Computed values

trigonal CdAt$_2$ [No. 164]
functional: HLE16
electron band mass: 0.27 m₀

HfZr3Se4Te4 [Cm], Sb substituting for Te (site 4 of 4), 12.5% Sb
functional: rVV10
electronic density of states near the Fermi level (within about 0.4 eV): 0.310 states/eV per atom